Simulation summary

We ran Boltzmann transport with scattering in proportion to the density of states (r²SCAN's bands fitted to HSE06's, with spin-orbit coupling) on monoclinic CsCu3TiSe4 [P2_1/m] and found that its n-type Seebeck coefficient S (n = 10²¹ cm⁻³, T = 600 K, τ⁻¹ ∝ DOS) is -18 uV/K and its Seebeck coefficient at 600 K and a hole concentration of 10²¹ cm⁻³ with a scattering rate proportional to the density of states is 24 uV/K.

When orthorhombic CsZnTiOF5 [Imma] is calculated with Boltzmann transport with scattering in proportion to the density of states (r²SCAN's bands fitted to HSE06's, with spin-orbit coupling), the n-type Seebeck coefficient S (n = 10²¹ cm⁻³, T = 600 K, τ⁻¹ ∝ DOS) is -249 uV/K and the Seebeck coefficient at 600 K and a hole concentration of 10²¹ cm⁻³ with a scattering rate proportional to the density of states is 203 uV/K.

We ran Boltzmann transport with scattering in proportion to the density of states (r²SCAN's bands fitted to HSE06's, with spin-orbit coupling) on trigonal Y2O2(O2) [P-3m1] (temperature: 600, bands: hse06, doping: 21) and found that its n-type Seebeck coefficient S (n = 10²¹ cm⁻³, T = 600 K, τ⁻¹ ∝ DOS) is -29 uV/K and its Seebeck coefficient at 600 K and a hole concentration of 10²¹ cm⁻³ with a scattering rate proportional to the density of states is 238.3 uV/K.

When WO3 [P4/nmm] is calculated with Boltzmann transport with scattering in proportion to the density of states (r²SCAN's bands fitted to HSE06's, with spin-orbit coupling), the n-type Seebeck coefficient S (n = 10²¹ cm⁻³, T = 600 K, τ⁻¹ ∝ DOS) is -23 uV/K and the Seebeck coefficient at 600 K and a hole concentration of 10²¹ cm⁻³ with a scattering rate proportional to the density of states is 120 uV/K.

When Cs2TiO3 [Cmcm] is calculated with Boltzmann transport with scattering in proportion to the density of states (r²SCAN's bands fitted to HSE06's, with spin-orbit coupling), the n-type Seebeck coefficient S (n = 10²¹ cm⁻³, T = 600 K, τ⁻¹ ∝ DOS) is -33 uV/K and the Seebeck coefficient at 600 K and a hole concentration of 10²¹ cm⁻³ with a scattering rate proportional to the density of states is 161 uV/K.

When triclinic Cs2Li2TiO4 [P-1] is calculated with Boltzmann transport with scattering in proportion to the density of states (r²SCAN's bands fitted to HSE06's, with spin-orbit coupling), the n-type Seebeck coefficient S (n = 10²¹ cm⁻³, T = 600 K, τ⁻¹ ∝ DOS) is 33 uV/K and the Seebeck coefficient at 600 K and a hole concentration of 10²¹ cm⁻³ with a scattering rate proportional to the density of states is 155 uV/K.